Simulation summary

Crystal & Space group & Theory & Result \\
\hline
Ba₇AuSb₂O₂ & I4/mmm & r2SCAN+rVV10 & magnitude of the Au spin magnetic moment with spin-orbit coupling 0.34 μB \\
MnAt₂O₆ & P2₁ & r2SCAN+U & magnitude of the Mn spin magnetic moment with spin-orbit coupling 4.14 μB \\
SnV₂O₆ & P3̄1m & DFT-r2SCAN & magnitude of the V spin magnetic moment with spin-orbit coupling 0.77 μB; net μ_spin (SOC) 2.00 μB per formula unit \\
U₂N₂Po & I4/mmm & DFT-r2SCAN & magnitude of the U spin magnetic moment with spin-orbit coupling 1.49 μB; net μ_spin (SOC) 3.78 μB per formula unit \\
Heusler Co₂ZrSn & - & DFT-r2SCAN & magnitude of the Co spin magnetic moment with spin-orbit coupling 1.25 μB; magnitude of the Zr spin magnetic moment with spin-orbit coupling 0.18 μB; net μ_spin (SOC) 2.00 μB per formula unit \\
TiNb₄Te₈ & P6₃/mmc & r2SCAN+rVV10 & magnitude of the Ti spin magnetic moment with spin-orbit coupling 0.85 μB \\
PuGeOSe₂ & P2₁/m & DFT-r2SCAN & magnitude of the Pu spin magnetic moment with spin-orbit coupling 3.81 μB; net μ_spin (SOC) 4.18 μB per formula unit \\
KAmHP₃O₁₀ & P1̄ & DFT-r2SCAN & magnitude of the Am spin magnetic moment with spin-orbit coupling 5.31 μB; net μ_spin (SOC) 5.84 μB per formula unit \\
SrIr₃Cu₂ & P6/mmm & DFT-r2SCAN & magnitude of the Ir spin magnetic moment with spin-orbit coupling 0.28 μB \\
AgNi2TeO6 & P1 & r2SCAN+U & magnitude of the Ag spin magnetic moment with spin-orbit coupling 0.42 μB; magnitude of the Ni spin magnetic moment with spin-orbit coupling 1.66 μB; net μ_spin (SOC) 0.99 μB per formula unit \\
GeVI₄ & C2/m & r2SCAN+U+rVV10 & magnitude of the V spin magnetic moment with spin-orbit coupling 2.70 μB; net μ_spin (SOC) 3.00 μB per formula unit \\
V₂RhAu & P4/mmm & DFT-r2SCAN & magnitude of the V spin magnetic moment with spin-orbit coupling 1.30 μB \\
WMnCo₂ & P4/mmm & DFT-r2SCAN & magnitude of the Mn spin magnetic moment with spin-orbit coupling 3.57 μB; magnitude of the Co spin magnetic moment with spin-orbit coupling 1.59 μB; net μ_spin (SOC) 6.72 μB per formula unit \\
FrMn(SeO₄)₂ & C2/m & r2SCAN+U & magnitude of the Mn spin magnetic moment with spin-orbit coupling 3.41 μB \\
PbInCrCl₆ & P312 & r2SCAN+U+rVV10 & magnitude of the Cr spin magnetic moment with spin-orbit coupling 2.77 μB \\
CsZnNpSe3 & Cmcm & r2SCAN+rVV10 & magnitude of the Np spin magnetic moment with spin-orbit coupling 3.60 μB; net μ_spin (SOC) 3.88 μB per formula unit \\
Cs₂Ca₂NpS₆ & C2/m & r2SCAN+rVV10 & magnitude of the Np spin magnetic moment with spin-orbit coupling 1.48 μB \\
CrSnMoO₆ & P4₂nm & r2SCAN+U & magnitude of the Cr spin magnetic moment with spin-orbit coupling 2.43 μB; magnitude of the Mo spin magnetic moment with spin-orbit coupling 0.63 μB; net μ_spin (SOC) 4.00 μB per formula unit \\
CsPaV₂O₇ & P4/mmm & DFT-r2SCAN & magnitude of the V spin magnetic moment with spin-orbit coupling 0.62 μB \\
BiCu₂F₈ & I422 & DFT-r2SCAN & magnitude of the Cu spin magnetic moment with spin-orbit coupling 0.44 μB; net μ_spin (SOC) 1.00 μB per formula unit \\
Fr₄NpO₅ & I4 & r2SCAN+rVV10 & magnitude of the Np spin magnetic moment with spin-orbit coupling 0.89 μB \\
Tl₃CeBi₂S₆ & C2/m & r2SCAN+rVV10 & magnitude of the Ce spin magnetic moment with spin-orbit coupling 0.94 μB; net μ_spin (SOC) 0.93 μB per formula unit \\
Cs₂Pd₄U₆S₁₇ & P4/mnc & DFT-r2SCAN & magnitude of the U spin magnetic moment with spin-orbit coupling 1.74 μB; net μ_spin (SOC) 11.32 μB per formula unit \\
Cs2KUF8 & I-4m2 & r2SCAN+U & magnitude of the U spin magnetic moment with spin-orbit coupling 0.77 μB; net μ_spin (SOC) 0.90 μB per formula unit \\